## Mo2O4(SO4) in P21
r2SCAN+U results
mean atoms-in-molecules (AIM) charge on Mo: 2.69 e
mean atoms-in-molecules (AIM) charge on S: 4.16 e
mean atoms-in-molecules (AIM) charge on O: -1.19 e